Simulation summary

Within PBE+D3, a neutral vacancy on the Al sublattice in GaAlNAs in R3m (28 atoms/cell) is found to have a density of states within about 0.4 eV of the Fermi energy of 0.148 states/eV per atom.

A substitutional Cl impurity at the O site in nitratine (NaNO₃) (Cl doping level: 16.7%) was studied in LDA, where its computed largest gap near EF equals 1.710 eV and its computed gap between the highest occupied and lowest unoccupied levels equals 0.000 eV.

Within LDA, the (11-20) facet of lanthanum yttrium oxide LaYO₃ in P3m1 (t_film = 7.6 Å) is found to have a computed Eg^dir of 3.164 eV.

Within r2SCAN+rVV10, a substitutional Te impurity at the I site in cesium tin iodide Cs₂SnI₆ in Fm-3m (1-in-24 replacement) (remark: doubtful: the moment doesn't fit the electron count, so bands are partly filled on this k-mesh) is found to have a net spin magnetisation per cell of 1.25 μB and a highest spin moment of any atom of 0.529 μB.